{"compound": "VTi2WC4", "space_group": "R3m", "method": "MACE-MPA-0 (machine-learned potential)", "heat of formation [eV/atom]": -0.6}
{"compound": "rubidium hexachloroplumbate (Rb2PbCl6)", "space_group": "P-3m1", "method": "mBEEF", "heat of formation [eV/atom]": -1.5, "experiment": "Rb2PbCl6 (Fm-3m): formation enthalpy = -1293 kJ/mol, or -1.489 eV/atom (single crystal, 298 K)"}
{"compound": "BaSi2", "space_group": "P63/mmc", "method": "PBEsol", "heat of formation [eV/atom]": -0.4, "experiment": "BaSi2 (Pnma): formation enthalpy = -36.6 kcal/mol (298 K)"}
{"compound": "ordered WSi0.5Ge1.5", "space_group": "C2", "method": "vdW-DF3-opt2", "remark": "doubtful: it includes the strain energy of another functional's geometry", "heat of formation [eV/atom]": 0.1}
{"compound": "Ag2KRbSe2", "space_group": "P4mm", "method": "PBEsol+D3(BJ)-ATM", "heat of formation [eV/atom]": -0.7}
{"compound": "YRbSe2", "space_group": "R3m", "method": "WC", "remark": "doubtful: it includes the strain energy of another functional's geometry", "heat of formation [eV/atom]": -1.8}
{"compound": "Ti4GaSi", "space_group": "I422", "method": "PBEsol", "heat of formation [eV/atom]": -0.5}
{"compound": "AlGa4P4As", "space_group": "Imm2", "method": "r²SCAN", "heat of formation [eV/atom]": -0.6}
{"compound": "In3AlSc2Se6", "space_group": "Cm", "method": "PBEsol", "heat of formation [eV/atom]": -1.0}
{"compound": "Cu3Ni3Ru3Nb2Ta", "space_group": "P-1", "method": "r²SCAN", "heat of formation [eV/atom]": -0.2}
{"compound": "AuPd2Ca3", "space_group": "P4/mmm", "method": "HSE06", "heat of formation [eV/atom]": -0.7}
{"compound": "K4HgSb2", "space_group": "R-3m", "method": "r2SCAN+rVV10", "remark": "doubtful: it includes the strain energy of another functional's geometry", "heat of formation [eV/atom]": -0.5}
{"compound": "SnZn2Ti2", "space_group": "Cmmm", "method": "PET-OMat-S (machine-learned potential)", "heat of formation [eV/atom]": -0.2}
{"compound": "ordered Sc0.5Al0.5N", "space_group": "P4/nmm", "method": "r2SCAN+D3(BJ)", "heat of formation [eV/atom]": -1.8}
{"compound": "ScYO2", "space_group": "R-3m", "method": "HSE06", "heat of formation [eV/atom]": -2.9}
{"compound": "In2GeS", "space_group": "R-3m", "method": "r2SCAN+SOC", "heat of formation [eV/atom]": -0.2}
{"compound": "Na4SrAs2", "space_group": "R-3m", "method": "PBEsol", "heat of formation [eV/atom]": -0.6}
{"compound": "Y2SbO2", "space_group": "I4/mmm", "method": "r²SCAN", "heat of formation [eV/atom]": -3.0}
{"compound": "Ni3Mo", "space_group": "P6_3/mmc", "method": "LDA", "remark": "doubtful: it includes the strain energy of another functional's geometry", "heat of formation [eV/atom]": -0.1}
{"compound": "ZnPd3In2", "space_group": "P4/mmm", "method": "HSE06", "heat of formation [eV/atom]": -0.7}
{"compound": "Zn3S2Se", "space_group": "P31m", "method": "r²SCAN", "heat of formation [eV/atom]": -0.9}
{"compound": "MgPt2CaSr", "space_group": "Imm2", "method": "PET-MAD-S 1.6 (machine-learned potential)", "heat of formation [eV/atom]": -0.9}
{"compound": "Zn4CdSSe4", "space_group": "I-4m2", "method": "WC", "heat of formation [eV/atom]": -0.6}
{"compound": "ordered AlAs0.5Sb0.5", "space_group": "P-4m2", "method": "PET-OMAD-S (machine-learned potential)", "heat of formation [eV/atom]": -0.2}